DFT results

Cu2CdPbS4 (I-42m) by PBEsol => mean density of states in a window of roughly ±0.2 eV centred on E$_F$ 0.257 states/eV per atom, Hill-averaged shear modulus G$_H$ 20.77 GPa, VRH-averaged elastic modulus E 56.58 GPa, elastic constant C$_{11}$ 85.14 GPa, elastic constant C$_{12}$ 60.48 GPa, elastic constant C$_{13}$ 59.81 GPa
triclinic As$_3$PSiSnZn$_2$ (P1, #1) by LDA => average electron effective mass 0.05 m_e
IrGe (P213) by rMGGAC => calculated band-gap energy 0.00 eV [observed: IrGe (phase not stated): band gap = 0 eV (a metal, no gap)]
monoclinic O$_2$P$_2$S$_3$Sr$_2$ (C2/m, #12) by PBEsol => reciprocal of the direction-averaged inverse hole effective mass 0.325 m_e
tetragonal ordered Mg$_{0.5}$Zn$_{0.5}$O (P4/nmm, #129), (001) in-plane biaxial strain of -3% by PBEsol on HSE06 bands + spin-orbit coupling => electron mobility (directional average, 300 K) 191.9 cm²/Vs, 300 K electron mobility averaged within the strain plane 206.8 cm²/Vs, 300 K electron mobility, perpendicular to the plane of strain 162.2 cm²/Vs
orthorhombic Ge$_4$MoSi$_4$WZr$_2$ (C222, #21) by PET-OMat-S (machine-learned potential) => mean atomic volume 15.9 A^3/atom
tetragonal Au$_3$Ta (P4/nmm, #129) by PBEsol => lowest ω$_{opt}$(Γ) (< 0 if imaginary) 52.04 cm-1
cubic CoFeSiTi (F-43m, #216), (001) in-plane biaxial strain of +0.75% by MACE-MPA-0 (machine-learned potential) => lowest ω$_{opt}$(Γ) (< 0 if imaginary) 234.5 cm-1
trigonal ordered CdSe$_{0.75}$Te$_{0.25}$ (P3m1, #156) by PBEsol => ΔE$_f$ -0.51 eV atom⁻¹
LiBO2 (I-42d) by r2SCAN => a-axis lattice constant 4.175 Å, c-axis lattice parameter 6.541 Å, calculated density 2.897 g cm⁻³, average nearest-neighbor distance 1.599 Å [observed: a = 4.196, c = 6.511 Å (γ, X-ray diffraction); LiBO2 (P21/c): density = 2.18 g/cm³]
triclinic BeCsI$_5$Mg (P1, #1) by PBEsol => calculated E$_g$ (direct) 3.677 eV
trigonal Mg$_2$S$_3$Sr (P-3m1, #164) by MS0 => reciprocal of the direction-averaged inverse hole effective mass 0.545 m_e
trigonal Pt$_3$S$_2$Se$_4$ (P3m1, #156) by rVV10 => ΔE$_f$ -0.38 eV atom⁻¹
orthorhombic Ba$_2$O$_5$RbTa (Immm, #71) by HSE06 => calculated E$_g$ (direct) 4.842 eV
Ti3Cr2 (R-3m) by LDA => lowest ω$_{opt}$(Γ) (< 0 if imaginary) 175.6 cm-1
triclinic As$_7$P$_5$Ru$_3$ (P1, #1), [010] axis strained uniaxially by +1% by r2SCAN => a-axis lattice constant 4.906 Å, lattice parameter b 7.562 Å, c-axis lattice parameter 7.845 Å, calculated density 6.145 g cm⁻³, average nearest-neighbor distance 2.312 Å, shortest P–neighbor distance in the first coordination shell 2.284 Å